Computed values

Compound & Case & Method & Remark & Mean length of the stretching bonds [Å] \\
\hline
a-HfO2 terminated by OH at an areal density of 6.7 nm⁻² & band of the O-H stretch of hydrogen-bonded OH bonded to Hf (one mode per cell) at the reacting site before the step O-H* + HfCl4 → O-HfCl3* + HCl, computational cell 1.2 nm² in area & rev-vdW-DF2 & one small patch, and a learned potential made the glass & 0.981 \\
Al2O3(0001) (α phase, bare surface) & band of the antisymmetric Al-O stretch of O bonded to three Al and Hf (mixed with the Al-O stretch of O bonded to three Al and Hf; Hf-O stretch of O bonded to three Al and Hf; the lower in wavenumber of 2 such; one mode per cell) at the reacting site before the step HfCl3* → HfCl2* + Cl* (earlier: HfCl4 dissociates at its bond to Cl), computational cell 1.4 nm² in area & DFT (PBEsol) & other bonds also changed, which the equation doesn't show & 1.831 \\
α-cristobalite SiO2(101) with a single-silanol density of 4.9 nm⁻² & band of the Si-O stretch of O bonded to Al and Si (mixed with the Al-O stretch of O bonded to Al and Si; one mode per cell) at the reacting site before the step Al-O-H* + Hf(NMe2)4 → Al-O-Hf(NMe2)3* + HNMe2 (earlier: AlMe3 monomer binds at O-H and loses Me as CH4, then H2O replaces the grafted group's Me with OH, releasing CH4 (twice)), computational cell 1.6 nm² in area & DFT (PBEsol) & - & 1.596 \\
β-Si3N4(0001) with 6.0 NH2/nm² and 6.0 NH/nm² & band of the N-H stretch of hydrogen-bonded NH2 bonded to Hf and Si (the lower in wavenumber of 2 such; one mode per cell) at the reacting site after the step N-HfCl3* + NH3 → N-HfCl2(NH2)* + HCl (earlier: HfCl4 binds at N-H and loses Cl as HCl), computational cell 1.5 nm² in area & DFT (PBEsol) & the product may have lower forms & 1.052 \\
amorphous InGaZnO4 with 6.9 OH per nm² & band of the Ga-O stretch of OH bonded to Ga (mixed with the motion of the slab's own bonds; the higher in wavenumber of 2 such; one mode per cell) at the reacting site after the step O-H* + AlMe3 → O-AlMe2* + CH4, 1.2 nm² cell & rev-vdW-DF2 & one small patch, and a learned potential made the glass; the product may have lower forms & 1.804 \\